Computed values

Task: estimate the r2SCAN on r2SCAN+rVV10 geometries result for an interstitial O at a 180° DW on (100) in polar orthorhombic (Pca21) Hf0.5Zr0.5O2 (tetragonal component reversed, polar layers kept in register, c-axis alternation of cation planes, charge -2, site (0, 0, 0.5) in fractional coordinates of the non-polar parent cell, 51 Å² of wall for each defect, switching path with O crossing the cation plane) (remark: not checked against measurements; the extra O can hold its layer partly reversed; the wall slides freely from some places; a well on the path isn't counted; uncorrected for its images' field, which can attract the wall).
Answer: overall energy barrier for the domain wall to pass the defect, easier direction 0.493 eV and maximum cumulative energy rise as the domain wall passes the defect, harder direction 0.540 eV